Calculated properties

Formula & Symmetry & System & Theory & Remark & Result \\
\hline
Ti$_{2}$Co & - & slab cut parallel to the (001) plane, ~10 Å slab cut parallel to {100} of the cubic parent structure, with Zr occupying the outermost Ti sites & PBEsol & - & density of electronic states g(E) within roughly 0.2 eV on either side of the Fermi level 1.114 states/eV per atom; spin polarisation near the Fermi level -12.73 %; largest single-site spin moment (m$_{max}$) 0.852 Bohr magnetons \\
Nb$_{3}$MoRu$_{2}$ & P4/mmm & (1 1 0) face, 4.5 Å thick & r2SCAN & - & average nearest-neighbor distance 2.571 angstrom; film thickness t from the outermost nuclear positions 2.213 angstrom; shortest nearest-neighbor distance 2.546 angstrom \\
Sc$_{4}$CoCu$_{3}$ & P4/mmm & (1 1 0) face, 4.5 Å thick & HISS & - & density of electronic states g(E) within roughly 0.2 eV on either side of the Fermi level 0.416 states/eV per atom; largest single-site spin moment (m$_{max}$) 1.691 Bohr magnetons \\
Ba$_{2}$Sr$_{2}$Ga$_{12}$AlIn$_{3}$ & I4mm & - & r2SCAN & - & V/N 23.4 Å^3/atom \\
YO$_{2}$ & C2/m & (0 1 0) face, 3.7 Å thick & HSE06 & - & specific surface energy 1.23 J m⁻² \\
Sc$_{2}$Al$_{3}$Ge$_{2}$ & - & slab cut parallel to the (100) plane, about 10 Å thick, orientation given in the ordered crystal's axes, with indium in place of the outermost aluminum & WC & - & density of electronic states g(E) within roughly 0.2 eV on either side of the Fermi level 0.487 states/eV per atom \\
PdBi$_{2}$MnO$_{6}$ & R3 & Cr at the Mn position (Cr$_{\mathrm{Mn}}$), 1 of 4 replaced & MS-B86bl & not the ground state; doubtful: it includes the strain energy of another functional's geometry & substitution energy E$_{sub}$ -0.63 eV \\
HfMoGe & Pnma & (0 0 1) face, 4.1 Å thick & PBEsol & - & specific surface energy 2.40 J m⁻² \\
TaPt$_{2}$ & Immm & (0 1 0) face, 9.8 Å thick & HSE06 & - & density of electronic states g(E) within roughly 0.2 eV on either side of the Fermi level 0.532 states/eV per atom \\
Y$_{4}$Se$_{3}$STe$_{2}$ & C2 & - & PBEsol & - & formation energy from the elements -1.77 eV/atom \\
In7AlAs8 & Pmm2 & neutral Al-on-In antisite (site 2 of 5), 32-atom cell & HSE06 & - & calculated max. energy gap near E$_{F}$ 0.670 eV; calculated HOMO-LUMO gap 0.670 eV \\
Ti$_{3}$Cu$_{4}$ & I4/mmm & W at the Ti position (W$_{\mathrm{Ti}}$) (10-fold site), 1 of 15 replaced & r2SCAN & - & density of electronic states g(E) within roughly 0.4 eV on either side of the Fermi level 0.471 states/eV per atom; spin polarisation near the Fermi level 0.89 %; largest single-site spin moment (m$_{max}$) 0.272 Bohr magnetons \\
Cl4F2K2Ru & #12 & Cs atom occupying a K lattice site (Cs_K), 1-in-8 replacement & HSE12 & - & calculated HOMO-LUMO gap 2.861 eV; net spin magnetic moment per cell 8 Bohr magnetons; largest single-site spin moment (m$_{max}$) 1.374 Bohr magnetons \\
Sb$_{2}$Se$_{2}$Te & R3m & Be at the Sb position (Be$_{\mathrm{Sb}}$) (next to 3 Se and 3 Te), x_Be = 25% & SG4 & - & calculated max. energy gap near E$_{F}$ 0.472 eV; calculated HOMO-LUMO gap 0.000 eV \\
Cr$_{3}$Rh$_{4}$ & C2/m & - & SOGGA11 & - & density of electronic states g(E) within roughly 0.4 eV on either side of the Fermi level 1.210 states/eV per atom \\
TeO$_{3}$ & P6$_{3}$22 & neutral Te vacancy (V$_{\mathrm{Te}}$), calculated in a cell of 48 atoms & r2SCAN & - & mean outward relaxation of the nearest neighbours around the defect 0.049 angstrom; largest displacement magnitude among host-lattice atoms 0.078 angstrom \\
TaMoReSe6 & Cm & - & rVV10 & doubtful & CBM effective mass 1.01 m_e \\
Zn2Al3 & P-3m1 & Ga substituting for Al (next to 6 Al and 6 Zn), 1 in 21 & PBEsol & - & density of electronic states g(E) within roughly 0.4 eV on either side of the Fermi level 0.348 states/eV per atom \\
BaAl$_{2}$S$_{4}$ & I422 & (1 0 0) face, 15.3 Å thick & r2SCAN+D4 & - & electron affinity 2.52 eV \\
Si$_{2}$OSe$_{3}$ & C2/m & - & HSE06+D3 & - & mass per unit volume 3.293 g/cm3; average nearest-neighbor distance 2.069 angstrom; a 11.79 angstrom; b-axis length 5.467 angstrom; c-axis lattice parameter 10.52 angstrom; angle β between the conventional lattice vectors a and c 113.2 ° \\
MnPd2Ga & I4/mmm & neutral Mn-on-Pd antisite, 32-atom cell & PBEsol & - & density of electronic states g(E) within roughly 0.4 eV on either side of the Fermi level 0.445 states/eV per atom; spin polarisation near the Fermi level -23.87 %; net spin magnetic moment per cell 34.33 Bohr magnetons; largest single-site spin moment (m$_{max}$) 3.752 Bohr magnetons \\
HfCuSn & P4/nmm & Zr at the Hf position (Zr$_{\mathrm{Hf}}$), 1 of 8 replaced & PBEsol & - & density of electronic states g(E) within roughly 0.4 eV on either side of the Fermi level 0.426 states/eV per atom \\
Fe$_{4}$Ir$_{7}$Ni & P$\bar{3}$m1 & - & PBEsol & - & density of electronic states g(E) within roughly 0.4 eV on either side of the Fermi level 1.157 states/eV per atom; spin polarisation near the Fermi level 7.57 %; largest single-site spin moment (m$_{max}$) 2.297 Bohr magnetons \\
Y$_{2}$PtAl & P4/mmm & (1 1 0) face, 5.0 Å thick & r2SCAN+D3(BJ)+SOC & - & vacuum work function 3.49 eV \\